Simulation summary

crystal  space group  case  experiment  theory  remark  result
Ca1 Mg2 Sb2  P$\bar{3}$m1  -  -  r2SCAN  -  lowest zone-center optical phonon frequency (negative if imaginary) 79.76 cm^-1
V6SnGe  P-6m2  -  -  PET-OMAD-S (machine-learned potential)  -  lowest zone-center optical phonon frequency (negative if imaginary) 48.15 cm^-1
Al1 As1 Bi1 In1  P3m1  on the lattice of InAlAsSb  -  MACE-MPA-0 (machine-learned potential)  -  lowest zone-center optical phonon frequency (negative if imaginary) 33.33 cm^-1
CuPt-ordered In$_{0.5}$Ga$_{0.5}$As  -  -  -  PBE  -  lowest zone-center optical phonon frequency (negative if imaginary) 51.15 cm^-1
ordered Cd$_{0.5}$Zn$_{0.5}$S  R3m  -  -  PBEsol  -  lowest zone-center optical phonon frequency (negative if imaginary) 55.24 cm^-1
Au1 Cu2 Pd1 Sn2  I4mm  -  -  PET-OMat-S (machine-learned potential)  -  lowest zone-center optical phonon frequency (negative if imaginary) 43.75 cm^-1
ordered InSe$_{0.5}$S$_{0.5}$  -  freestanding sheet, -1.2% biaxial strain in its plane  -  PBEsol  -  lowest zone-center optical phonon frequency (negative if imaginary) 39.50 cm^-1
Bi1 Sb1 Te3  -  freestanding sheet  -  MACE-MPA-0 (machine-learned potential)  -  lowest zone-center optical phonon frequency (negative if imaginary) 37.77 cm^-1
Al2 Fe1 O6 Ru1  C2/m  -  -  MACE-MPA-0 (machine-learned potential)  -  lowest zone-center optical phonon frequency (negative if imaginary) -213.5 cm^-1
ordered SrHf$_{0.5}$Zr$_{0.5}$O$_{3}$  Pmm2  -  -  MACE-MPA-0 (machine-learned potential)  -  lowest zone-center optical phonon frequency (negative if imaginary) 44.53 cm^-1
N8 Si3 Zr3  R$\bar{3}$m  -  -  PET-OMat-S (machine-learned potential)  -  lowest zone-center optical phonon frequency (negative if imaginary) 120.3 cm^-1
aluminum niobate (AlNbO$_{4}$)  P$\bar{4}$m2  -  -  SevenNet-0 (machine-learned potential)  -  lowest zone-center optical phonon frequency (negative if imaginary) -92.16 cm^-1
As1 Ga1 In1 N1  P3m1  -  -  PET-MAD-S 1.6 (machine-learned potential)  -  lowest zone-center optical phonon frequency (negative if imaginary) 64.09 cm^-1
niobium diselenide (NbSe$_{2}$)  -  freestanding sheet, +0.5% uniaxial strain in its plane, at right angles to a shortest lattice vector  -  MACE-MPA-0 (machine-learned potential)  -  lowest zone-center optical phonon frequency (negative if imaginary) 111.3 cm^-1
Ga6O  R-3m  -  -  MACE-MPA-0 (machine-learned potential)  -  lowest zone-center optical phonon frequency (negative if imaginary) 63.56 cm^-1
MoN  P63/mmc  -  -  PBE  -  lowest zone-center optical phonon frequency (negative if imaginary) 105.0 cm^-1
Al1 Zn1  R$\bar{3}$m  +3% biaxial strain in the (0001) plane, other dimensions held  -  PBE+D3  -  lowest zone-center optical phonon frequency (negative if imaginary) 87.64 cm^-1
cubic STO  Pm$\bar{3}$m  +1.6% uniaxial strain along [111]  -  PBEsol  doubtful  lowest zone-center optical phonon frequency (negative if imaginary) -110.3 cm^-1
hexagonal Y2O2S  P-3m1  -  refractive index 2.15  PBE  -  lowest zone-center optical phonon frequency (negative if imaginary) 135.1 cm^-1; direction-averaged optical dielectric constant 5.109; long-wavelength index of refraction (isotropic average) 2.260; Δn (n$_{e}$ − n$_{o}$) -0.013
CdHgZn2S4  P3m1  +1.2% biaxial strain in the (0001) plane  -  PBEsol  -  lowest zone-center optical phonon frequency (negative if imaginary) 28.32 cm^-1
ordered HgSe$_{0.5}$Te$_{0.5}$  R3m  -  -  Stillinger-Weber (force field)  -  lowest zone-center optical phonon frequency (negative if imaginary) 41.23 cm^-1
dhcp Co  P63/mmc  -  -  vdW-DF-cx  -  lowest zone-center optical phonon frequency (negative if imaginary) 114.2 cm^-1
ordered Na$_{0.5}$Li$_{0.5}$Br  P4/mmm  on the lattice of NaLiCl2  -  LDA  -  lowest zone-center optical phonon frequency (negative if imaginary) 61.12 cm^-1
Li1 Na1 Nb1 S6 V1  R3  -  -  MACE-MPA-0 (machine-learned potential)  -  lowest zone-center optical phonon frequency (negative if imaginary) 63.91 cm^-1
carbon (C)  -  freestanding sheet, +1.6% biaxial strain in its plane  -  PBEsol  -  lowest zone-center optical phonon frequency (negative if imaginary) 877.7 cm^-1
Al3AsSb2  P3m1  -  -  LDA  -  lowest zone-center optical phonon frequency (negative if imaginary) 48.48 cm^-1
alpha-quartz silica  P3$_{2}$21  -  -  PET-MAD-S 1.6 (machine-learned potential)  -  lowest zone-center optical phonon frequency (negative if imaginary) 127.5 cm^-1
wurtzite indium arsenide  P6$_{3}$mc  -  -  PET-OMAD-S (machine-learned potential)  -  lowest zone-center optical phonon frequency (negative if imaginary) 40.00 cm^-1
Cu1 Ni1 Zn2  Pmmm  -  -  AM05  -  lowest zone-center optical phonon frequency (negative if imaginary) 142.4 cm^-1
Mg2Zn2S3Se  P3m1  -  -  PBEsol  -  lowest zone-center optical phonon frequency (negative if imaginary) 49.74 cm^-1; direction-averaged optical dielectric constant 5.276; long-wavelength index of refraction (isotropic average) 2.297
ordered Sc$_{0.25}$Ga$_{0.25}$Al$_{0.5}$N  P4mm  -  -  PBE  -  lowest zone-center optical phonon frequency (negative if imaginary) 141.6 cm^-1
N2 Ta1 V1  P$\bar{6}$  -  -  SevenNet-0 (machine-learned potential)  -  lowest zone-center optical phonon frequency (negative if imaginary) 62.45 cm^-1